Compound  Space group  Functional  Remark  ΔEf [eV atom⁻¹]  experiment
monoclinic Pb8Sc3Zr5  #8  SCAN  doubtful: it includes the strain energy of another functional's geometry  -0.36  -
Mg2GaAl2  P2/m  r²SCAN+D3(BJ)  doubtful: it includes the strain energy of another functional's geometry  -0.01  -
IrRh4Al5  P4/mmm  DFT (PBEsol)  -  -1.06  -
perovskite RuYO3  -  DFT (PBEsol)  -  -2.25  -
tetragonal PdCoFeMn  #99  HSE06 hybrid DFT  doubtful: it includes the strain energy of another functional's geometry  -0.06  -
monoclinic CoSb2  -  r2SCAN meta-GGA  -  -0.11  formation enthalpy -13 kcal/mol (single crystal, 298 K)
monoclinic Pt2TaSe5Te  #8  DFT-LDA  doubtful: it includes the strain energy of another functional's geometry  -0.39  -
rhombohedral Bi3In4SbS8  #166  r2SCAN meta-GGA  -  -0.51  -
tetragonal AgCoTi4  #123  DFT (PBEsol)  -  -0.20  -
tetragonal Sn4CdTe5  #79  DFT-LDA  doubtful: it includes the strain energy of another functional's geometry  -0.28  -
tetragonal Ir2BaAs2  #139  r²SCAN+rVV10+SOC  doubtful: it includes the strain energy of another functional's geometry  -0.72  -
tetragonal Al2GeSe  #122  r²SCAN+rVV10  doubtful: it includes the strain energy of another functional's geometry  -0.42  -
Y2Rh2Zn  Immm  r2SCAN meta-GGA  -  -0.83  -
monoclinic ZrIn2Te3  #12  HSE06 hybrid DFT  doubtful: it includes the strain energy of another functional's geometry  -0.62  -
triclinic GaIn2Al5Sb4As4  #1  PBEsol+D3(BJ)  doubtful: it includes the strain energy of another functional's geometry  0.03  -
TiVMo2N4  P3m1  MACE-MPA-0 (machine-learned potential)  -  -0.83  -